{"formula": "non-crystalline InGaZnO4 formed by cooling at 3 kelvin per picosecond", "case": "Ga atom (bonded to 4 O at 1.84 to 1.94 Å), no defects, quench #4", "xc": "HSE06 on r2SCAN geometries", "remark": "such values missed their lab check; a learned potential made the glass", "gallium-71 quadrupolar coupling C_Q [MHz]": 18.0}
{"formula": "titanium aluminide", "sg": "P4/mmm, tetragonal", "case": "interstitial N atom, lowest-energy site, N coordinated by 2 Al and 4 Ti, N from NH3 with H2 as by-product", "xc": "r2SCAN meta-GGA", "remark": "not checked against measurements; run without spin, though r2SCAN would give the crystal moments", "solution energy without ZPE correction [eV]": -1.30, "zero-point-corrected energy of solution ΔE_sol [eV]": -1.73}
{"formula": "InF3(01-12)", "case": "reaction In* + 3 F* + pyridine(g) → In vacancy + InF3(py)(g) (py = pyridine) at a top In atom (originally bonded to 6 F), 1.17 nm² surface cell", "xc": "HSE06-D3(BJ)//r2SCAN+rVV10", "remark": "not checked against measurements", "ΔE_rxn per atom removed (overall reaction) [eV]": 3.25}
{"formula": "rutile TiO2", "case": "(101) film clamped to the lattice of SnO2, space group Pc, the ideal rutile cell's axes, single domain at 0 K and fixed strain", "xc": "r2SCAN+rVV10 with PBEsol's Born charges and ε∞", "remark": "this method missed its lab check; the cell is polar, so this may be a frozen ferroelectric's response; undoped rutile TiO2 comes out much too soft", "orientationally averaged static dielectric constant": 94.3, "out-of-plane static κ": 182, "static dielectric constant along a": 82.5, "static relative permittivity along the b axis": 54.8, "c-axis static dielectric constant": 146}